oxidation of the Si-H bond of SiH(GeH₃)₂-H (SiGe cluster model) by H₂O₂(aq) with F⁻(aq), 3 extra explicit H2O, preassociated etchant at 1 mol/L, multistep oxidation by ωB97M-V/SMD//B3LYP-D4 (remark: this method missed its lab check) → ΔE_elec of the reactant complex vs. separated reactants -22.0 kJ mol⁻¹, relative electronic energy of TS1 (Si–O formation and 2 H transfers, separated reactants taken as zero) 34.8 kJ mol⁻¹, Eel(adduct intermediate) − Eel(separated reactants) 25.5 kJ mol⁻¹, relative electronic energy of TS2 (H-O forming, Si-H breaking, O-O breaking, H transfer) vs. separated reactants 91.6 kJ mol⁻¹, electronic energy of the post-reactive complex measured from the reactants at infinite separation -448.7 kJ mol⁻¹
aqueous cleavage of the Si-C bond of Si(OH)2-CH2 in the ring Si(OH)2CH2(SiH2CH2) (a cluster model of SiC or SiCO) by HF, 1 M etchant, 3 more waters treated explicitly, associative channel by ωB97M-V/SMD//B3LYP-D4 (remark: this method missed its lab check) → ΔE_elec of the reactant complex vs. separated reactants -30.9 kJ mol⁻¹, TS1 electronic energy relative to infinitely separated reactants (Si-F bond forming, H transferring) 6.7 kJ mol⁻¹, Eel(adduct intermediate) − Eel(separated reactants) -8.3 kJ mol⁻¹, ΔEel(TS2, Si–C cleavage + 2 H transfers) vs. separated reactants 35.3 kJ mol⁻¹, electronic energy of the post-reactive complex measured from the reactants at infinite separation -228.0 kJ mol⁻¹